First-principles data

Si(100)-2×1 with the dangling bond of every dimer atom saturated by one Cl, etch step (*Si)2SnCl2 → the surface without it + SnCl2(g) (SnCl2 leaving; once the site has reacted with 1 Cl2; Sn in place of the reacting Si atom), 1.18 nm² surface cell / r2SCAN+rVV10 (remark: includes the strain of a crowded layer) / zero-point correction to the reaction energy (to the separated products): -0.08 eV
2×1-reconstructed Si(001), otherwise H-terminated, reaction Cl* + H* → HCl(g) (recombinative desorption) at the two atoms of one dimer (Si-Cl and Ge-H), 2.36 nm² surface cell / r2SCAN+rVV10 / zero-point correction to the reaction energy (to the separated products): -0.07 eV